DFT results

LAK on r2SCAN geometries predicts that an O atom (bonded to 2 Ga and 1 Zn; 2.63 Å from the defect) at interstitial H (charge +1; as a hydroxyl; nearest metals Ga at 2.3 Å, Ga at 2.4 Å, Ga at 2.6 Å, Zn at 2.7 Å and In at 2.7 Å) in amorphous indium gallium zinc oxide with an atomic ratio of In:Ga:Zn = 2:2:1 (remark: such values missed their lab check; a learned potential made the glass) has a ¹⁷O QCC (C_Q) of 4.66 MHz. LAK on r2SCAN geometries predicts that an O atom (bonded to 3 In and 1 Zn at 1.96 to 2.27 Å) in amorphous indium gallium zinc oxide with an atomic ratio of In:Ga:Zn = 2:1:1 (quenched, defect-free, sample ID 7) (remark: such values missed their lab check; a learned potential made the glass) has a ¹⁷O QCC (C_Q) of 2.01 MHz. HSE06 on r2SCAN geometries gives an O atom (bonded to 2 Ga and 1 Zn at 1.84 to 2.05 Å) in low-density a-InGaZnO<sub>4</sub> model with ρ = 5.53 g·cm⁻³ (quenched, defect-free, sample ID 4) (remark: such values missed their lab check; a learned potential made the glass) a ¹⁷O QCC (C_Q) of 4.93 MHz. r²SCAN gives an O atom (bonded to 3 In and 1 Zn; 3.12 Å from the defect) (the lower in coupling of 2 such) at an O vacancy holding one H (charge +1; as H on metal; the missing O was bonded to 3 In and 1 Zn; nearest metals In at 2.0 Å, In at 2.4 Å, In at 2.5 Å, Zn at 2.9 Å and In at 3.4 Å) in amorphous In-Ga-Zn oxide (In:Ga:Zn = 5:1:3) (remark: such values missed their lab check; a learned potential made the glass; the structure isn't a minimum in HSE06) a ¹⁷O QCC (C_Q) of -2.67 MHz and a η<sub>Q</sub> of 0.61. LAK on r2SCAN geometries gives an O atom (bonded to 4 In; 2.63 Å from the defect) at interstitial H (charge -1; as a hydroxyl; nearest metals In at 2.6 Å, In at 2.7 Å, In at 2.8 Å, In at 2.9 Å and In at 3.0 Å) in amorphous In2O3 (remark: such values missed their lab check; a learned potential made the glass; metals trap two of the electrons, and in HSE06 such forms are almost never as stable as charge +1; includes a lasting rearrangement of the glass) a ¹⁷O QCC (C_Q) of -2.34 MHz. r2SCAN with semicore states gives an O atom (bonded to 1 In and 2 Ga at 1.85 to 2.28 Å) in amorphous In-Ga-Zn oxide (In:Ga:Zn = 1:2:1) (defect-free, quenched sample 3) (remark: such values missed their lab check; a learned potential made the glass) a ¹⁷O QCC (C_Q) of -3.08 MHz. LAK on r2SCAN geometries gives an O atom (bonded to 3 In and 1 Ga; 3.01 Å from the defect) at an O vacancy holding one H (charge +1; as H on metal; the missing O was bonded to 1 In and 2 Ga; nearest metals Ga at 1.7 Å, In at 2.2 Å, Ga at 2.8 Å, In at 3.4 Å and Ga at 3.6 Å) in amorphous In-Ga oxide (In:Ga = 1:1) (remark: such values missed their lab check; a learned potential made the glass; includes a lasting rearrangement of the glass) a ¹⁷O QCC (C_Q) of 2.91 MHz. LAK on r2SCAN geometries gives an O atom (bonded to 2 In and 2 Zn; 3.27 Å from the defect) at interstitial H (charge -1; as H on metal; nearest metals In at 1.9 Å, In at 2.0 Å, In at 2.2 Å, In at 3.2 Å and Zn at 3.3 Å) in amorphous oxide of In and Zn in the atomic ratio 5:1 (remark: such values missed their lab check; a learned potential made the glass; usually not the lowest form at this charge) a ¹⁷O QCC (C_Q) of -3.98 MHz. r²SCAN predicts that an O atom (bonded to 3 Ga; 3.17 Å from the defect) at an O vacancy (charge 0; the missing O was bonded to 4 Ga; nearest metals Ga at 1.5 Å, Ga at 1.8 Å, Ga at 2.3 Å, Ga at 2.3 Å and Ga at 3.4 Å) in Ga<sub>2</sub>O<sub>3</sub> (amorphous) (remark: such values missed their lab check; a learned potential made the glass) has a ¹⁷O QCC (C_Q) of 4.40 MHz and a η<sub>Q</sub> of 0.39. LAK on r2SCAN geometries predicts that an O atom (bonded to 2 In and 2 Zn; 3.96 Å from the defect) at interstitial H (charge +1; as a hydroxyl; nearest metals Zn at 2.2 Å, Zn at 2.4 Å, Zn at 2.5 Å, Ga at 2.5 Å and In at 2.7 Å) in amorphous In-Ga-Zn oxide (In:Ga:Zn = 1:1:2) (remark: such values missed their lab check; a learned potential made the glass) has a ¹⁷O QCC (C_Q) of -2.64 MHz. HSE06 on r2SCAN geometries predicts that an O atom (bonded to 1 In, 1 Ga and 2 Zn; 3.41 Å from the defect) at an O vacancy holding one H (charge +1; as H on metal; the missing O was bonded to 3 In and 1 Ga; nearest metals In at 2.0 Å, In at 2.2 Å, In at 2.3 Å, Ga at 2.8 Å and Zn at 3.2 Å) in amorphous indium gallium zinc oxide with an atomic ratio of In:Ga:Zn = 3:1:2 (remark: such values missed their lab check; a learned potential made the glass) has a ¹⁷O QCC (C_Q) of -3.62 MHz. LAK on r2SCAN geometries gives an O atom (bonded to 1 Ga and 2 Zn; 3.43 Å from the defect) at an O vacancy (charge +2; the missing O was bonded to 1 Ga and 3 Zn; nearest metals Zn at 2.1 Å, Zn at 2.4 Å, Ga at 2.5 Å, Ga at 2.9 Å and Zn at 3.2 Å) in amorphous In-Ga-Zn oxide (In:Ga:Zn = 1:3:6) (remark: such values missed their lab check; a learned potential made the glass; the structure isn't a minimum in HSE06; includes a lasting rearrangement of the glass) a ¹⁷O QCC (C_Q) of 3.48 MHz. HSE06 on r2SCAN geometries predicts that an O atom (bonded to 2 In, 1 Ga and 1 Zn; 3.53 Å from the defect) at interstitial H (charge +1; as a hydroxyl; nearest metals Ga at 2.3 Å, Ga at 2.3 Å, Zn at 2.7 Å, In at 2.8 Å and Zn at 3.0 Å) in amorphous indium gallium zinc oxide with an atomic ratio of In:Ga:Zn = 2:1:2 (remark: such values missed their lab check; a learned potential made the glass) has a ¹⁷O QCC (C_Q) of -3.50 MHz. HSE06 on r2SCAN geometries predicts that an O atom (bonded to 4 In at 2.16 to 2.30 Å) in amorphous oxide of In and Ga in the atomic ratio 3:1 (quenched, defect-free, sample ID 3) (remark: such values missed their lab check; a learned potential made the glass) has a ¹⁷O QCC (C_Q) of 1.63 MHz. r²SCAN gives an O atom (bonded to 2 In, 1 Ga and 1 Zn at 1.87 to 2.36 Å) in amorphous indium gallium zinc oxide with an atomic ratio of In:Ga:Zn = 1:3:2 (quenched, defect-free, sample ID 5) (remark: such values missed their lab check; a learned potential made the glass) a ¹⁷O QCC (C_Q) of -2.84 MHz and a η<sub>Q</sub> of 0.68. r²SCAN predicts that an O atom (bonded to 2 In and 2 Zn; 2.55 Å from the defect) at an O vacancy (charge +2; the missing O was bonded to 2 In, 1 Ga and 1 Zn; nearest metals Ga at 2.3 Å, In at 2.3 Å, In at 2.5 Å, Zn at 2.7 Å and In at 3.6 Å) in amorphous indium gallium zinc oxide with an atomic ratio of In:Ga:Zn = 4:1:1 (remark: such values missed their lab check; a learned potential made the glass; includes a lasting rearrangement of the glass) has a ¹⁷O QCC (C_Q) of 2.10 MHz and a η<sub>Q</sub> of 0.65. r²SCAN predicts that an O atom (bonded to 1 In, 1 Ga and 1 Zn at 1.86 to 2.14 Å) in amorphous indium gallium zinc oxide with an atomic ratio of In:Ga:Zn = 1:1:4 (quenched, defect-free, sample ID 4) (remark: such values missed their lab check; a learned potential made the glass) has a ¹⁷O QCC (C_Q) of 4.78 MHz and a η<sub>Q</sub> of 0.38. r²SCAN gives an O atom (bonded to 4 Zn; 3.53 Å from the defect) at an O vacancy (charge 0; the missing O was bonded to 1 Ga and 2 Zn; nearest metals Ga at 1.5 Å, Zn at 1.6 Å, Zn at 2.0 Å, Ga at 3.1 Å and Zn at 3.6 Å) in amorphous Ga-Zn oxide (Ga:Zn = 1:2) (remark: such values missed their lab check; a learned potential made the glass) a ¹⁷O QCC (C_Q) of 4.70 MHz and a η<sub>Q</sub> of 0.24. r²SCAN predicts that an O atom (bonded to 1 In and 2 Ga; 3.92 Å from the defect) at an O vacancy holding one H (charge -1; as H on metal; the missing O was bonded to 2 In and 1 Zn; nearest metals In at 1.6 Å, In at 2.1 Å, In at 2.2 Å, Zn at 2.6 Å and Zn at 3.1 Å) in amorphous indium gallium zinc oxide with an atomic ratio of In:Ga:Zn = 3:1:1 (remark: such values missed their lab check; a learned potential made the glass; it may ionize in a larger cell; metals trap two of the electrons, and in HSE06 such forms are almost never as stable as charge +1) has a ¹⁷O QCC (C_Q) of 3.28 MHz and a η<sub>Q</sub> of 0.37.